First-principles data

amorphous InGaZnO4 of low density (5.53 g/cm³), In atom (bonded to 6 O at 2.06 to 2.46 Å), defect-free, quenched sample 2 by HSE06 on r²SCAN geometries (remark: such values missed their lab check, which had only other elements; a learned potential made the glass; the sign means little, as η is near 1) => quadrupole coupling C_Q of ¹¹⁵In 244 MHz
amorphous In-Ga-O with In:Ga = 3:1, In atom (bonded to 4 O; to 5 O without the defect; 2.63 Å from the defect) at an O vacancy holding one H (charge +1; as H on metal; the missing O was bonded to 2 In and 1 Ga; nearest metals Ga at 1.8 Å, In at 2.6 Å, In at 2.6 Å, Ga at 2.9 Å and In at 3.6 Å) by r²SCAN (remark: such values missed their lab check, which had only other elements; a learned potential made the glass) => quadrupole coupling C_Q of ¹¹⁵In -338 MHz, field-gradient asymmetry η 0.70